Simulation summary

- CdZnMgGe3As6 (space group P1): optB86b-vdW (remark: doubtful: it includes the strain energy of another functional's geometry) energy relative to the composition-weighted average of MgZn2Ge3As6 and MgCd2Ge3As6 in their C2 forms 3.072 meV/atom